Simulation summary

## a-InGaZnO4 at a low density of 5.24 g/cm³, O atom (of a hydroxyl; neighbours Zn at 1.95 Å (which has 4 O), Zn at 2.07 Å (4 O), In at 2.35 Å (6 O); H at 0.969 Å; 0.97 Å from the defect) at interstitial H (charge +1; as a hydroxyl; nearest metals Zn at 2.4 Å, Zn at 2.5 Å, In at 2.7 Å, Ga at 3.5 Å and In at 3.6 Å)
r2SCAN results
remark: such values missed their lab check; a learned potential made the glass
¹⁷O quadrupole coupling C_Q (eQV_zz/h): -6.51 MHz
EFG asymmetry parameter η: 0.31